DFT-PBEsol run on MgCdZn2Se2S2 (C2), -2.25% biaxial strain in the (001) plane, other dimensions held (remark: without LO-TO splitting) finished: highest Γ-point phonon frequency = 385 1/cm
r2SCAN+rVV10 run on ScAgGa (Amm2) finished: calculated energy gap = 0.0 eV
r2SCAN50+SOC run on MgHg₃S₃Se (R3m, No. 160), same cell size and shape as CdHg₃S₃Se finished: calculated direct gap Eg,dir = 2.548 eV
vdW-DF2 run on Sc₂Ni₂Ga (Immm, No. 71) finished: density of states N(E) averaged over approximately EF ± 0.2 eV = 0.772 states/eV per atom